formula	symmetry	functional	calculated band gap [eV]	experiment
TlAgPuS₃	Cmcm, #63	HSE06	0.86	-
CaFe₂O₂(PO₄)₂	Fddd, #70	HSE06	0.00	-
coesite (SiO2)	C2/c	HSE06	7.71	SiO2 (quartz, P3121): band gap 9.0 eV (approximate)
FeNiSb₄	P2/m, #10	r2SCAN	0.00	-
Sr₃O₂F	Cmcm, #63	HSE06	0.00	-
Ra₂Cu(PO₄)₂	C2/m, #12	r2SCAN+U	2.45	-
Sr2RhIrN2	Pmmm	HSE06	0.00	-
Y₄OsCl₄	C2/c, #15	HSE06	1.29	-
La₂IrPd₃Si₄	P4̄m2, #115	r2SCAN	0.00	-
SbO(AsO₄)	C2/c, #15	HSE06	4.00	-
BiMgTi(PO₄)₃	R3c, #161	HSE06	3.08	-
SrCaOTe	P4/nmm, #129	HSE06	2.66	-
La₆Ti₃O₅Se₉	C2/m, #12	HSE06	0.33	-
BiPdScSe₃	P2₁/m, #11	HSE06	0.52	-
Pd₆Au₂Sn	P4₂/mnm, #136	HSE06	0.00	-
HfSnO3	R-3	HSE06	3.03	-
Sb₅(PO₄)₆	P1, #1	HSE06	1.41	-
C₂₃H₁₃Cl₂NO	P1̄, #2	HSE06	2.25	-
WCo₂RuP₄	P6̄m2, #187	HSE06	0.00	-
K₂Po₅	C2/m, #12	r2SCAN+rVV10	0.00	-
K₂LiNbO₄	P2₁/c, #14	HSE06	5.94	-
SrFe₃(CO₃)₄	R3, #146	HSE06	3.80	-
Pd₃Pt₄Cu₂	C2/m, #12	r2SCAN	0.00	-
MnVO(PO₄)	P1̄, #2	HSE06	3.10	-
Li₂In₂GeSe₆	Cc, #9	r2SCAN+rVV10	1.63	band gap 2.3 eV
Ca₈MgRh₂	C2/m, #12	r2SCAN	0.00	-
C₁₂H₁₀AgN₅O₃	P1̄, #2	HSE06	3.88	-
LiPbLaSe₃	P2₁/m, #11	r2SCAN+rVV10	1.87	-
Cs₂Rh₂NpS₆	C2/m, #12	r2SCAN+rVV10	1.13	-
Ca₂NiPoO₆	P2₁/c, #14	HSE06	1.98	-
MnNiRhZn	F-43m	r2SCAN	0.00	-
Sr₂HgAs₂	Cmc2₁, #36	HSE06	0.70	-